Simulation summary

Crystal, System, Functional, Remark, "Formation energy relative to the unstrained crystal at -1.5% hydrostatic volume strain, charge +3, Fermi energy at the valence band edge [meV]", "Formation energy relative to the unstrained crystal at +1.5% hydrostatic volume strain, charge +3, Fermi energy at the valence band edge [meV]", "Change in defect formation energy at -2% biaxial strain in the (001) plane for charge state +3, with the Fermi level at the VBM [meV]", "Change in defect formation energy at +2% biaxial strain in the (001) plane for charge state +3, with the Fermi level at the VBM [meV]", "Change in defect formation energy at -1% strain under uniaxial stress along [100] for charge state +3, most favorable orientation, Fermi level at the VBM [meV]", "Change in defect formation energy at +1% strain under uniaxial stress along [100] for charge state +3, most favorable orientation, Fermi level at the VBM [meV]"
4H-silicon carbide, "F_C-Ge_Si, global-minimum configuration found for each charge state", HSE06 hybrid DFT, not checked against measurements, 162, -162, 634, -195, 272, 5